{"formula": "Nb4Rh5In", "sg": "P4/mmm", "xc": "r2SCAN", "real dielectric function ε1(633 nm)": -0.19, "absorptive part ε2 of the complex permittivity for 633 nm light": 34}
{"formula": "NiRh3", "sg": "Pmmm", "xc": "r2SCAN", "real dielectric function ε1(633 nm)": -33, "absorptive part ε2 of the complex permittivity for 633 nm light": 32}
{"formula": "Ga2Ge3La3", "sg": "Cmcm", "xc": "r2SCAN", "real dielectric function ε1(633 nm)": 6.5, "absorptive part ε2 of the complex permittivity for 633 nm light": 20}
{"formula": "H2Np", "sg": "Fm-3m", "xc": "r2SCAN", "real dielectric function ε1(633 nm)": 5.7, "absorptive part ε2 of the complex permittivity for 633 nm light": 11}